Computed values

crystal & method & elastic tensor component C33 [GPa] & elastic tensor component C44 [GPa] & elastic tensor component C66 [GPa] & experimental value \\
\hline
rock-salt potassium bromide & SCAN & 41.3 & 5.3 & 5.3 & C44 5.05 GPa (single crystal, 293 K, ultrasonic) \\